Mo3WO8F8 in Imm2 by PET-OMAD-S (machine-learned potential) (remark: doubtful: it includes the strain energy of another functional's geometry) -> excess enthalpy over a mechanical mixture of Cmcm WO₂F₂ and Cmcm MoO₂F₂ 2.965 meV atom⁻¹